Crystal	Symmetry	System	Theory	Remark	Result
Al2Cu	P-3m1	+1.5% uniaxial strain along [1-100], other dimensions held	revPBE	-	density of states within about 0.2 eV of the Fermi level 0.250 states/eV per atom; mean Fermi velocity 10.32 10⁵ m/s; energy relative to the unstrained cell 1.458 meV/atom; uniaxial stress, positive in tension 2.168 GPa
Cd4Zn3Se7	Imm2	-	Stillinger-Weber (force field)	-	shear modulus (Hill average) 31.67 GPa; Young's modulus (Hill average) 81.00 GPa; Poisson's ratio (Hill average) 0.279; longitudinal speed of sound in a polycrystal 4.301 km/s; transverse speed of sound in a polycrystal 2.382 km/s; elastic Debye temperature 268.5 K
Ga$_{2}$SeTe$_{2}$	-	atomically thin sheet	MS2	doubtful	work function 5.10 eV
VNbO$_{4}$	#65	-0.5% biaxial strain in the (001) plane	DFT (PBEsol)	-	longest distance from Nb to its first shell of neighbours 1.998 Å; strain normal to the (001) plane 0.444 %